DFT results

- amorphous In-Zn oxide (In:Zn = 1:5), Zn atom (bonded to 5 O; 3.86 Å from the defect) at interstitial H (charge +1; as a hydroxyl; nearest metals Zn at 2.2 Å, Zn at 2.4 Å, Zn at 2.6 Å, Zn at 2.7 Å and In at 2.8 Å): DFT-r2SCAN (remark: not checked against measurements; a learned potential made the glass; without the cell's charged background, about 0.2 eV higher per unit of positive charge; with the core hole its sign may differ) initial-state Zn 1s binding energy relative to the average for zinc in the defect-free film -0.14 eV, initial-state chemical shift of the Zn 1s XPS binding energy from the same atom's defect-free value -0.04 eV
- amorphous oxide with a metal composition of In:Ga:Zn = 2:1:3, Zn atom (neighbours O at 1.99, 2.01 and 2.07 Å; H at 1.66 Å; nearest metal Zn at 2.88 Å; 1.66 Å from the defect) at interstitial H (charge -1; as H on metal; nearest metals Zn at 1.7 Å, Zn at 1.7 Å, Zn at 2.6 Å, Zn at 2.7 Å and Zn at 3.0 Å): DFT-r2SCAN (remark: not checked against measurements; a learned potential made the glass; usually not the lowest form at this charge; includes a lasting rearrangement of the glass; without the cell's charged background, about 0.2 eV higher per unit of positive charge; with the core hole its sign may differ) initial-state Zn 1s binding energy relative to the average for zinc in the defect-free film 0.51 eV, initial-state chemical shift of the Zn 1s XPS binding energy from the same atom's defect-free value 0.65 eV